Calculated properties

CaBi2O4 in C2/m
functional: r2SCAN+rVV10
lattice thermal conductivity along a at 300 K by the Boltzmann equation in r2SCAN: 2.80 W/(m K)
lattice thermal conductivity along b at 300 K by the Boltzmann equation in r2SCAN: 6.35 W/(m K)
lattice thermal conductivity along c at 300 K by the Boltzmann equation in r2SCAN: 3.21 W/(m K)
free path beyond which half of the heat is carried at 300 K by the Boltzmann equation in r2SCAN: 14.4 nm
mean lattice thermal conductivity with one isotope of each element at 300 K by the Boltzmann equation in r2SCAN: 4.10 W/(m K)
share of the heat-carrying phonons' scattering that is by four-phonon collisions at 300 K by the Boltzmann equation in r2SCAN: 10.9 %

Ta9Ir8AuGa2Ge7 in Imm2
functional: DFT (r2SCAN)
lattice thermal conductivity along a at 300 K by the Boltzmann equation in r2SCAN: 17.17 W/(m K)
lattice thermal conductivity along b at 300 K by the Boltzmann equation in r2SCAN: 17.41 W/(m K)
lattice thermal conductivity along c at 300 K by the Boltzmann equation in r2SCAN: 23.97 W/(m K)
free path beyond which half of the heat is carried at 300 K by the Boltzmann equation in r2SCAN: 111.1 nm
mean lattice thermal conductivity with one isotope of each element at 300 K by the Boltzmann equation in r2SCAN: 19.85 W/(m K)
share of the heat-carrying phonons' scattering that is by four-phonon collisions at 300 K by the Boltzmann equation in r2SCAN: 3.0 %

BeSnAsP in Cc
functional: DFT (r2SCAN)
lattice thermal conductivity along a at 300 K by the Boltzmann equation in r2SCAN: 27.39 W/(m K)
lattice thermal conductivity along b at 300 K by the Boltzmann equation in r2SCAN: 28.19 W/(m K)
lattice thermal conductivity along c at 300 K by the Boltzmann equation in r2SCAN: 26.74 W/(m K)
free path beyond which half of the heat is carried at 300 K by the Boltzmann equation in r2SCAN: 462.0 nm
mean lattice thermal conductivity with one isotope of each element at 300 K by the Boltzmann equation in r2SCAN: 29.83 W/(m K)
share of the heat-carrying phonons' scattering that is by four-phonon collisions at 300 K by the Boltzmann equation in r2SCAN: 5.8 %

Dy2CdTe4 in Fd-3m
functional: r2SCAN+rVV10
lattice thermal conductivity along a at 300 K by the Boltzmann equation in r2SCAN: 2.08 W/(m K)
lattice thermal conductivity along b at 300 K by the Boltzmann equation in r2SCAN: 2.08 W/(m K)
lattice thermal conductivity along c at 300 K by the Boltzmann equation in r2SCAN: 2.08 W/(m K)
free path beyond which half of the heat is carried at 300 K by the Boltzmann equation in r2SCAN: 96.0 nm
mean lattice thermal conductivity with one isotope of each element at 300 K by the Boltzmann equation in r2SCAN: 2.09 W/(m K)
share of the heat-carrying phonons' scattering that is by four-phonon collisions at 300 K by the Boltzmann equation in r2SCAN: 14.0 %

Cs4Sn2Br3Cl9 in Amm2
functional: DFT (r2SCAN)
lattice thermal conductivity along a at 300 K by the Boltzmann equation in r2SCAN: 0.39 W/(m K)
lattice thermal conductivity along c at 300 K by the Boltzmann equation in r2SCAN: 0.36 W/(m K)
free path beyond which half of the heat is carried at 300 K by the Boltzmann equation in r2SCAN: 7.7 nm
mean lattice thermal conductivity with one isotope of each element at 300 K by the Boltzmann equation in r2SCAN: 0.37 W/(m K)
share of the heat-carrying phonons' scattering that is by four-phonon collisions at 300 K by the Boltzmann equation in r2SCAN: 20.5 %
lattice thermal conductivity in its best direction at 300 K by the Boltzmann equation in r2SCAN: 0.39 W/(m K)

GaAlN2 in P3m1
functional: DFT (r2SCAN)
lattice thermal conductivity along a at 300 K by the Boltzmann equation in r2SCAN: 213.18 W/(m K)
lattice thermal conductivity along b at 300 K by the Boltzmann equation in r2SCAN: 213.18 W/(m K)
lattice thermal conductivity along c at 300 K by the Boltzmann equation in r2SCAN: 132.79 W/(m K)
free path beyond which half of the heat is carried at 300 K by the Boltzmann equation in r2SCAN: 526.7 nm
mean lattice thermal conductivity with one isotope of each element at 300 K by the Boltzmann equation in r2SCAN: 199.84 W/(m K)
share of the heat-carrying phonons' scattering that is by four-phonon collisions at 300 K by the Boltzmann equation in r2SCAN: 3.0 %

AlSbO4 in I41md
functional: DFT (r2SCAN)
lattice thermal conductivity along a at 300 K by the Boltzmann equation in r2SCAN: 28.42 W/(m K)
lattice thermal conductivity along b at 300 K by the Boltzmann equation in r2SCAN: 28.42 W/(m K)
lattice thermal conductivity along c at 300 K by the Boltzmann equation in r2SCAN: 31.66 W/(m K)
free path beyond which half of the heat is carried at 300 K by the Boltzmann equation in r2SCAN: 84.6 nm
mean lattice thermal conductivity with one isotope of each element at 300 K by the Boltzmann equation in r2SCAN: 29.72 W/(m K)
share of the heat-carrying phonons' scattering that is by four-phonon collisions at 300 K by the Boltzmann equation in r2SCAN: 2.0 %

SnGeTe2 in R3m
functional: r2SCAN+rVV10
lattice thermal conductivity along a at 300 K by the Boltzmann equation in r2SCAN: 1.72 W/(m K)
lattice thermal conductivity along b at 300 K by the Boltzmann equation in r2SCAN: 1.72 W/(m K)
lattice thermal conductivity along c at 300 K by the Boltzmann equation in r2SCAN: 1.25 W/(m K)
free path beyond which half of the heat is carried at 300 K by the Boltzmann equation in r2SCAN: 11.0 nm
mean lattice thermal conductivity with one isotope of each element at 300 K by the Boltzmann equation in r2SCAN: 1.58 W/(m K)
share of the heat-carrying phonons' scattering that is by four-phonon collisions at 300 K by the Boltzmann equation in r2SCAN: 14.0 %

Al6TeO12 in C2/m
functional: DFT (r2SCAN)
lattice thermal conductivity along a at 300 K by the Boltzmann equation in r2SCAN: 12.29 W/(m K)
lattice thermal conductivity along b at 300 K by the Boltzmann equation in r2SCAN: 15.27 W/(m K)
lattice thermal conductivity along c at 300 K by the Boltzmann equation in r2SCAN: 10.05 W/(m K)
free path beyond which half of the heat is carried at 300 K by the Boltzmann equation in r2SCAN: 80.8 nm
mean lattice thermal conductivity with one isotope of each element at 300 K by the Boltzmann equation in r2SCAN: 12.38 W/(m K)
share of the heat-carrying phonons' scattering that is by four-phonon collisions at 300 K by the Boltzmann equation in r2SCAN: 2.0 %

Fe7Ga5Al19 in R-3
functional: DFT (r2SCAN)
lattice thermal conductivity along a at 300 K by the Boltzmann equation in r2SCAN: 1.08 W/(m K)
lattice thermal conductivity along b at 300 K by the Boltzmann equation in r2SCAN: 1.08 W/(m K)
lattice thermal conductivity along c at 300 K by the Boltzmann equation in r2SCAN: 1.05 W/(m K)
free path beyond which half of the heat is carried at 300 K by the Boltzmann equation in r2SCAN: 1.0 nm
mean lattice thermal conductivity with one isotope of each element at 300 K by the Boltzmann equation in r2SCAN: 1.07 W/(m K)
share of the heat-carrying phonons' scattering that is by four-phonon collisions at 300 K by the Boltzmann equation in r2SCAN: 17.3 %

SrMg5P4 in P-3m1
functional: DFT (r2SCAN)
lattice thermal conductivity along a at 300 K by the Boltzmann equation in r2SCAN: 2.44 W/(m K)
lattice thermal conductivity along b at 300 K by the Boltzmann equation in r2SCAN: 2.44 W/(m K)
lattice thermal conductivity along c at 300 K by the Boltzmann equation in r2SCAN: 2.13 W/(m K)
free path beyond which half of the heat is carried at 300 K by the Boltzmann equation in r2SCAN: 12.5 nm
mean lattice thermal conductivity with one isotope of each element at 300 K by the Boltzmann equation in r2SCAN: 2.36 W/(m K)
share of the heat-carrying phonons' scattering that is by four-phonon collisions at 300 K by the Boltzmann equation in r2SCAN: 14.2 %

LaMg2NbN4 in Pnma
functional: DFT (r2SCAN)
lattice thermal conductivity along a at 300 K by the Boltzmann equation in r2SCAN: 2.97 W/(m K)
lattice thermal conductivity along b at 300 K by the Boltzmann equation in r2SCAN: 7.19 W/(m K)
lattice thermal conductivity along c at 300 K by the Boltzmann equation in r2SCAN: 5.41 W/(m K)
free path beyond which half of the heat is carried at 300 K by the Boltzmann equation in r2SCAN: 50.9 nm
mean lattice thermal conductivity with one isotope of each element at 300 K by the Boltzmann equation in r2SCAN: 5.26 W/(m K)
share of the heat-carrying phonons' scattering that is by four-phonon collisions at 300 K by the Boltzmann equation in r2SCAN: 5.8 %